Simulation summary

At the GGA-PBEsol level, the lanthanum gallium oxide La3GaO (C2/m) shows a lowest zone-center optical phonon frequency (negative if imaginary) of 44.71 cm^-1.